DFT results

Within r2SCAN+rVV10, a w-ZnO(0001) parallel-plate capacitor (IrAl(110) plates, shorted, V = 0) (8-cation-plane slab, IrAl in the CsCl structure epitaxially strained to the slab, atomically abrupt contacts, no domain walls) (remark: not checked against measurements; the electrode is strained by up to 6.5%; an electrode reconstructed; a band edge is near the Fermi level in r2SCAN+rVV10, so carriers may spill into the film) is found to have an out-of-plane polarisation at the film centre normalised to the bulk value of 101 %.
a shorted capacitor of polar (Pca21) Hf0.5Zr0.5O2 (001) between TiC(110) electrodes (8 cation planes thick, ordered alloy, rock-salt TiC strained to fit the film, single domain, polarization counted from cubic fluorite) was studied in r2SCAN+rVV10 (remark: not checked against measurements; an electrode reconstructed; an interface reacted), where its out-of-plane polarisation at the film centre normalised to the bulk value equals 88 %.